Compound, Space group, Functional, Shear modulus [GPa], Young's modulus [GPa]
hexagonal Laves phase TiFe2, -, r2SCAN, 87, 218
Co1 Ni1 Se4, P2/m, r2SCAN, 50, 125
Cr1 Mo2 O6, Pnnm, r²SCAN+U, 109, 282
Ga1 Mn3, Pm-3m, r2SCAN, 50, 121
Cu1 Ir1 Mn2 Sb2, I-42d, r2SCAN, 43, 114
Nb4B3C2, Cmcm, r2SCAN, 208, 505
Cr6 Ga4 Pd1, P4/mmm, r2SCAN, 72, 174
Cu2CrO5, C2/c, r²SCAN+U, 38, 100
FeCoGa2, P4/mmm, r2SCAN, 46, 127
Mn6 Nb1 V2, Fmmm, r2SCAN, 66, 161
Ti2SnSe6, P-31m, r²SCAN+rVV10, 18, 46
Ca2 Ni1 Si3, Fmmm, r2SCAN, 52, 127
ScNi, Pm-3m, r2SCAN, 49, 129
Ca2 Fe6 O11, R-3m, r2SCAN, 28, 76
Ag1 Cs1 F1 N1 O3, P-6m2, r2SCAN, 6, 18
C8 Fe1 Ti5 V2, I4/mmm, r2SCAN, 202, 488